Simulation summary

When Cl6 Mn1 Sr2 (P2_1/c, monoclinic) is calculated with r2SCAN+U+rVV10, the 3d-projected electron count per Mn site in the occupied bands is 5.2, the occupied Mn 3d band center relative to the valence band maximum is -2.75 eV, the 3p-projected electron count per Cl site in the occupied bands is 5.7 and the occupied Cl 3p band center relative to the valence band maximum is -2.33 eV. When BiMgAuTe3 (P21/m) is calculated with r2SCAN+rVV10, the 6s-projected electron count per Bi site in the occupied bands is 2.0, the centroid of the occupied Bi 6s PDOS (EF = 0) is -11.67 eV, the 6p-projected electron count per Bi site in the occupied bands is 2.6, the 5d-projected electron count per Au site in the occupied bands is 9.7, the centroid of the occupied Au 5d PDOS (EF = 0) is -4.75 eV and the 5s-projected electron count per Te site in the occupied bands is 1.9. We ran r²SCAN on ScMgRh2Ga2 (P-3m1) and found that its 4p-projected electron count per Ga site in the occupied bands is 2.4 and its centroid of the occupied Ga 4p PDOS (EF = 0) is -3.27 eV. When Sc1 Y1 Zr2 (Amm2, orthorhombic) is calculated with r²SCAN, the 4d-projected electron count per Y site in the occupied bands is 2.1, the centroid of the occupied Y 4d PDOS (EF = 0) is -1.16 eV, the 3d-projected electron count per Sc site in the occupied bands is 1.7, the centroid of the occupied Sc 3d PDOS (EF = 0) is -0.94 eV, the 4d-projected electron count per Zr site in the occupied bands is 3.2 and the centroid of the occupied Zr 4d PDOS (EF = 0) is -1.12 eV. When H9 K1 Mn1 Na1 (Pnma, orthorhombic) is calculated with r²SCAN, the 3p-projected electron count per K site in the occupied bands is 6.0, the occupied K 3p band center relative to the valence band maximum is -12.05 eV, the 3d-projected electron count per Mn site in the occupied bands is 6.3, the occupied Mn 3d band center relative to the valence band maximum is -1.00 eV, the 1s-projected electron count per H site in the occupied bands is 1.2 and the occupied H 1s band center relative to the valence band maximum is -2.06 eV. When Ag1 S3 Sr1 Y1 (Cmcm, orthorhombic) is calculated with r²SCAN, the 4d-projected electron count per Ag site in the occupied bands is 9.8, the occupied Ag 4d band center relative to the valence band maximum is -3.88 eV, the 4d-projected electron count per Y site in the occupied bands is 1.8, the 3p-projected electron count per S site in the occupied bands is 5.0 and the occupied S 3p band center relative to the valence band maximum is -2.26 eV. When Ba3 In1 O9 Tc2 (P6_3/mmc, hexagonal) is calculated with r²SCAN, the 4d-projected electron count per Tc site in the occupied bands is 4.7, the centroid of the occupied Tc 4d PDOS (EF = 0) is -4.09 eV, the 2p-projected electron count per O site in the occupied bands is 5.0 and the centroid of the occupied O 2p PDOS (EF = 0) is -3.49 eV. We ran r²SCAN on Au6 In1 La1 (Pmm2, orthorhombic) and found that its 5s-projected electron count per In site in the occupied bands is 1.3, its centroid of the occupied In 5s PDOS (EF = 0) is -6.04 eV, its 5p-projected electron count per In site in the occupied bands is 2.3 and its centroid of the occupied In 5p PDOS (EF = 0) is -3.91 eV.